Simulation summary

| Formula | Symmetry | System | Functional | Work function [eV] |
|---|---|---|---|---|
| YAuZn4 | P6/mmm | (11-20) surface, 6.6 Å film | r2SCAN+rVV10 | 4.19 |